Mg5BeSSe5 in #146 by r²SCAN → bulk elastic modulus 55 GPa
YAu3O6 in P-1, on the lattice of ScAu3O6 by DD-PBE0 → theoretical minimum direct band gap 2.596 eV
Zn3Hg5Se4Te4 in Cm, P1 order with 50% unlike pairs by PBEsol → enthalpy of formation -0.26 eV atom⁻¹
As2S2Se in #166 by rev-vdW-DF2 → stiffness matrix element C33 41.89 GPa, stiffness matrix element C44 23.48 GPa, ν_VRH 0.227
ZrTi4S10 in #164 by r2SCAN-L (remark: doubtful: it includes the strain energy of another functional's geometry) → enthalpy of formation -1.51 eV atom⁻¹
RbKAgSb in P-6m2 by SevenNet-l3i5 (machine-learned potential) → bulk elastic modulus 19 GPa
MgGa2Te4 in #40 by r²SCAN → effective mass of electrons 0.14 m_0
SnHg3S4 in #215, biaxially strained by -1% in the (001) plane by PBEsol → average volume per atom 26.9 Å^3/atom
La3Cd2Sn4 in #12 by r²SCAN → enthalpy of formation -0.67 eV atom⁻¹
TiNb2Ge in #63 by PBEsol → bulk elastic modulus 169 GPa
NaGeSb in P63mc by PBEsol → average volume per atom 27.3 Å^3/atom
Mg4La2PtZn in #38 by PET-OMAD-S (machine-learned potential) (remark: without LO-TO splitting) → highest Γ-point phonon frequency 254 cm⁻¹